DFT results

Task: estimate the ωB97X-D3(BJ) result for gaseous RhH3⁻ (doublet, anion of: rhodium trihydride).
Answer: shortest Rh-H distance (center to ligand) 1.528 Å, longest Rh-H distance (center to ligand) 1.705 Å, smallest H-Rh-H angle 89 degrees and largest H-Rh-H angle 179 degrees